When the band of the antisymmetric Al-C stretch of CH3 bonded to Al (mixed with the rock of CH3 bonded to Al; one mode per cell) at the reacting site after the step Si-H* + AlMe3 → Si-AlMe2* + CH4 on Si(100)-(2×1), with one H on each dimer atom (1.2 nm² cell) is calculated with PBEsol (remark: not checked against measurements; the product may have lower forms; rough, from few k-points), the IIR per cell (in-plane, x + y) is 100 km/mol.